DFT results

Within r²SCAN, Bi3InRh4Sr2 in P-4m2, no. 115 is found to have a mean Bader atomic volume of strontium of 19.5 Å^3, a mean Bader atomic volume of rhodium of 23.7 Å^3, a mean Bader atomic volume of indium of 21.4 Å^3 and a mean Bader atomic volume of bismuth of 26.6 Å^3.
MgLa4Si3O13 in P6_3, no. 173 was studied in r²SCAN, where its mean Bader atomic volume of lanthanum equals 18.1 Å^3, its mean Bader atomic volume of magnesium equals 5.3 Å^3, its mean Bader atomic volume of silicon equals 2.8 Å^3 and its mean Bader atomic volume of oxygen equals 14.7 Å^3.
Within r2SCAN+rVV10, Ac4N2Te2S in C2/m, no. 12 is found to have a mean Bader atomic volume of actinium of 25.9 Å^3, a mean Bader atomic volume of nitrogen of 18.3 Å^3, a mean Bader atomic volume of tellurium of 46.5 Å^3 and a mean Bader atomic volume of sulfur of 29.2 Å^3.
Within r2SCAN+rVV10, C21H16N2O in Cc, no. 9 is found to have a mean Bader atomic volume of carbon of 10.4 Å^3, a mean Bader atomic volume of hydrogen of 6.2 Å^3, a mean Bader atomic volume of oxygen of 15.6 Å^3 and a mean Bader atomic volume of nitrogen of 14.0 Å^3.
Within r²SCAN, AuV12Si3 in Pmmm, no. 47 is found to have a mean Bader atomic volume of vanadium of 11.3 Å^3, a mean Bader atomic volume of gold of 21.7 Å^3 and a mean Bader atomic volume of silicon of 17.9 Å^3.
AuTi2C in R-3m, no. 166 was studied in r²SCAN, where its mean Bader atomic volume of titanium equals 9.4 Å^3, its mean Bader atomic volume of gold equals 23.7 Å^3 and its mean Bader atomic volume of carbon equals 13.1 Å^3.
Within r²SCAN, GaCo2Mn2Ge in Pmc2_1, no. 26 is found to have a mean Bader atomic volume of manganese of 11.1 Å^3, a mean Bader atomic volume of cobalt of 12.7 Å^3, a mean Bader atomic volume of gallium of 13.5 Å^3 and a mean Bader atomic volume of germanium of 15.1 Å^3.
Within r²SCAN, RhPt3Ba2O12 in R-3m, no. 166 is found to have a mean Bader atomic volume of barium of 26.7 Å^3, a mean Bader atomic volume of platinum of 11.8 Å^3, a mean Bader atomic volume of rhodium of 10.3 Å^3 and a mean Bader atomic volume of oxygen of 12.3 Å^3.
VMn3O8 in Cmc2_1, no. 36 was studied in r2SCAN+U, where its mean Bader atomic volume of manganese equals 6.7 Å^3, its mean Bader atomic volume of vanadium equals 6.9 Å^3 and its mean Bader atomic volume of oxygen equals 12.0 Å^3.
layered perovskite strontium orthotitanate was studied in r²SCAN, where its mean Bader atomic volume of strontium equals 16.4 Å^3, its mean Bader atomic volume of titanium equals 6.6 Å^3 and its mean Bader atomic volume of oxygen equals 13.9 Å^3.
La13Au2 in P-1 was studied in r²SCAN, where its mean Bader atomic volume of lanthanum equals 34.8 Å^3 and its mean Bader atomic volume of gold equals 36.2 Å^3.
Within r²SCAN, Be2NaK3F8 in P-3m1, no. 164 is found to have a mean Bader atomic volume of potassium of 18.7 Å^3, a mean Bader atomic volume of sodium of 7.4 Å^3, a mean Bader atomic volume of beryllium of 1.3 Å^3 and a mean Bader atomic volume of fluorine of 15.7 Å^3.